Computed values

[HSE06 ΔSCF on r2SCAN+rVV10 geometries] hydroxylated alpha-phase Al₂O₃ (0001) with 15.3 × 10¹⁴ bridging OH groups per cm², Hf atom (in H2HfO2; bonded to 2 O, and to 3 O of the surface) of the adsorbed product of the step O-H* + O-Hf(OH)3* → (O)2Hf(OH)2* + H2O (earlier: HfCl4 binds at O-H and loses Cl as HCl, then H2O replaces the grafted group's Cl with OH, releasing HCl (three times)), coverage 0.73 per nm² (remark: its lab check passed, but had no case like this; its calibration, in a metal, may not carry over; the product may have lower forms; less sure for a transition metal in a compound): Hf 4f7/2 XPS binding energy referred to the vacuum level of the surface before adsorption and calibrated to a single measured peak = 20.14 eV
[HSE06 ΔSCF on r2SCAN+rVV10 geometries] hydroxyl-covered monoclinic HfO₂(1̄11) with OH densities of 2.3 nm⁻² (terminal) and 2.3 nm⁻² (bridging), surface Hf atom (bonded to 6 O, and to O of the adsorbate; 1.6 Å below the adsorbate-free surface's top heavy atom; one of 2 alike) beside the adsorbed product of the step O-Hf(OMe)3* + H2O → O-Hf(OH)(OMe)2* + MeOH (earlier: Hf(OMe)4 monomer binds at O-H and loses OMe as MeOH), coverage 0.76 per nm² (remark: its lab check passed, but had no case like this; its calibration, in a metal, may not carry over; the product may have lower forms; less sure for a transition metal in a compound): Hf 4f7/2 XPS binding energy referred to the vacuum level of the surface before adsorption and calibrated to a single measured peak = 21.49 eV
[HSE06 ΔSCF on r2SCAN+rVV10 geometries] β-Si3N4(0001) with 6.0 NH2 and 6.0 NH per nm², Hf atom (bonded to 4 I, and to N of the surface) of intact adsorbed HfI4, coverage 0.67 per nm² (remark: its lab check passed, but had no case like this; its calibration, in a metal, may not carry over; less sure, as electrons probably drifted into a level that the hole pulls down; less sure for a transition metal in a compound): Hf 4f7/2 XPS binding energy referred to the vacuum level of the surface before adsorption and calibrated to a single measured peak = 21.22 eV
[r2SCAN ΔSCF on r2SCAN+rVV10 geometries] low-cristobalite SiO₂ (101) facet carrying trimethylsilyloxy groups at 2.4/nm² and OH at 2.4/nm², Hf atom (bonded to 4 F, and to O of the surface) of intact adsorbed HfF4, coverage 0.61 per nm² (remark: its lab check passed, but had no case like this; one of several forms of this termination; its calibration, in a metal, may not carry over; less sure for a transition metal in a compound): Hf 4f7/2 XPS binding energy referred to the vacuum level of the surface before adsorption and calibrated to a single measured peak = 23.04 eV
[RPBE ΔSCF on r2SCAN+rVV10 geometries] Mo(110) surface with a 1/2 ML (2×1) oxygen overlayer in threefold sites, Hf atom (bonded to 4 Br, and to 2 O of the surface) of intact adsorbed HfBr4, coverage 0.89 per nm² (remark: its lab check passed, but had no case like this; partly dissociated, with a bond stretched by over 18%; its calibration, in a metal, may not carry over; less sure for a transition metal in a compound): EB(Hf 4f7/2) (EF = 0, calibrated to one experimental line) = 16.14 eV
[PBEsol ΔSCF on r2SCAN+rVV10 geometries] Si₀.₅Ge₀.₅(100)-(2×1) slab whose dimer atoms each carry one H, Hf atom (in Cl3Hf; bonded to 3 Cl, and to Si of the surface) of the adsorbed product of the step Si-H* + HfCl4 → Si-HfCl3* + HCl, coverage 0.82 per nm² (remark: its lab check passed, but had no case like this; one random arrangement of the alloy; its calibration, in a metal, may not carry over; the product may have lower forms; less sure, as electrons probably drifted into a level that the hole pulls down; less sure for a transition metal in a compound): Hf 4f7/2 XPS binding energy referred to the vacuum level of the surface before adsorption and calibrated to a single measured peak = 21.15 eV
[RPBE ΔSCF on r2SCAN+rVV10 geometries] bare (110)-oriented tungsten surface, Hf atom (bonded to 4 F, and to W of the surface) of intact adsorbed HfF4, coverage 0.88 per nm² (remark: its lab check passed, but had no case like this; its calibration, in a metal, may not carry over; less sure for a transition metal in a compound): EB(Hf 4f7/2) (EF = 0, calibrated to one experimental line) = 15.59 eV
[PBEsol ΔSCF on r2SCAN+rVV10 geometries] distorted form of the adsorbate-free c-TaN(100) surface, Hf atom (bonded to 3 N and 5 C, and to N of the surface) of intact adsorbed HfCp(NMe2)3, coverage 0.65 per nm² (remark: its lab check passed, but had no case like this; the thin slab distorts; the surface is metastable, as it has a lower form; the slab is probably too thin, so it may be 0.4 eV off; its calibration, in a metal, may not carry over; a bond of the surface opens; less sure for a transition metal in a compound): EB(Hf 4f7/2) (EF = 0, calibrated to one experimental line) = 15.51 eV
[r2SCAN ΔSCF on r2SCAN+rVV10 geometries] bare GaAs(110), Hf atom (in C6H18HfN3; bonded to 3 N, and to 2 As of the surface) of the adsorbed product of the step Hf(NMe2)4 → Hf(NMe2)3* + NMe2*, coverage 0.74 per nm² (remark: its lab check passed, but had no case like this; its calibration, in a metal, may not carry over; the product may have lower forms; less sure, as electrons probably drifted into a level that the hole pulls down; less sure for a transition metal in a compound): Hf 4f7/2 XPS binding energy referred to the vacuum level of the surface before adsorption and calibrated to a single measured peak = 20.87 eV
[r2SCAN ΔSCF on r2SCAN+rVV10 geometries] hydroxyl-terminated hexagonal La₂O₃(0001) with a surface OH density of 10.0 nm⁻², Hf atom (in C6H16HfN2; bonded to 2 N, and to 3 O of the surface) of the adsorbed product of the step O-H* + O-Hf(NEtMe)3* → (O)2Hf(NEtMe)2* + HNEtMe (earlier: Hf(NEtMe)4 binds at O-H and loses NEtMe as HNEtMe), coverage 0.83 per nm² (remark: its lab check passed, but had no case like this; one of several forms of this termination; the surface is metastable, as it has a lower form; its calibration, in a metal, may not carry over; the product may have lower forms; a little less sure, as it converged slowly; less sure for a transition metal in a compound): Hf 4f7/2 XPS binding energy referred to the vacuum level of the surface before adsorption and calibrated to a single measured peak = 18.49 eV
[RPBE ΔSCF on r2SCAN+rVV10 geometries] bare (111)-oriented copper surface, Hf atom (bonded to 3 N and 5 C) of intact adsorbed HfCp(NMe2)3, coverage 0.67 per nm² (remark: its lab check passed, but had no case like this; its calibration, in a metal, may not carry over; less sure for a transition metal in a compound): EB(Hf 4f7/2) (EF = 0, calibrated to one experimental line) = 16.05 eV
[PBEsol ΔSCF on r2SCAN+rVV10 geometries] clean (111)-oriented Cu₂O surface, Hf atom (in Cl3Hf; bonded to 3 Cl, and to 2 O of the surface) of the adsorbed product of the step HfCl4 → HfCl3* + Cl*, coverage 0.81 per nm² (remark: its lab check passed, but had no case like this; another termination may be more stable; the surface is metastable, as it has a lower form; its calibration, in a metal, may not carry over; the product may have lower forms; less sure, as electrons probably drifted into a level that the hole pulls down; less sure for a transition metal in a compound): Hf 4f7/2 XPS binding energy referred to the vacuum level of the surface before adsorption and calibrated to a single measured peak = 21.19 eV
[HSE06 ΔSCF on r2SCAN+rVV10 geometries] H-capped Si(111) with H bonded 1:1 to the top-layer Si atoms, Hf atom (in Cl3Hf; bonded to 3 Cl, and to Si of the surface) of the adsorbed product of the step Si-H* + HfCl4 → Si-HfCl3* + HCl, coverage 0.87 per nm² (remark: its lab check passed, but had no case like this; its calibration, in a metal, may not carry over; the product may have lower forms; less sure, as electrons probably drifted into a level that the hole pulls down; less sure for a transition metal in a compound): Hf 4f7/2 XPS binding energy referred to the vacuum level of the surface before adsorption and calibrated to a single measured peak = 21.80 eV